DFT results

Within r²SCAN, CdMnTe2 (space group P4/mmm) (remark: not the ground state; doubtful: it includes the strain energy of another functional's geometry) is found to have a ΔHf of -0.43 eV per atom.
Within rSCAN, MoReS2Se2 (space group P3m1) (remark: doubtful: it includes the strain energy of another functional's geometry) is found to have a ΔHf of -0.53 eV per atom.
Within GGA-PBE, Sr2ScNbO6 (space group P4/mmm) (remark: doubtful: it includes the strain energy of another functional's geometry) is found to have a ΔHf of -3.02 eV per atom.
Within SevenNet-0 (machine-learned potential), Co3Ni3Ru2 (space group P4mm) is found to have a ΔHf of 0.10 eV per atom.
Within RPBE, Hf4Ga3Al (space group Pmmm) is found to have a ΔHf of -0.36 eV per atom.
PbGe5Si10 (space group P1) was studied in PET-MAD-S 1.6 (machine-learned potential), where its ΔHf equals 0.08 eV per atom.
BaGa2SnO6 (space group R32) was studied in r2SCAN+rVV10 (remark: doubtful: it includes the strain energy of another functional's geometry), where its ΔHf equals -2.08 eV per atom.
Within r²SCAN, MgZnO2 (space group Ama2) (remark: doubtful: it includes the strain energy of another functional's geometry) is found to have a ΔHf of -2.26 eV per atom.